{"compound": "ordered Mo0.5W0.5S2", "space_group": "P-6m2", "system": "under biaxial strain of +1% in the (0001) plane", "method": "PBE+D3(BJ)", "cell volume per atom [Å³ per atom]": 17.7}
{"compound": "AlGaPSb", "space_group": "Pmm2", "method": "PET-OMat-S (machine-learned potential)", "cell volume per atom [Å³ per atom]": 25.2}